Ta5NiRu6 in Immm
functional: r2SCAN
avg. Bader charge (Ta): 1.32 e
avg. Bader charge (Ni): -0.19 e
avg. Bader charge (Ru): -1.07 e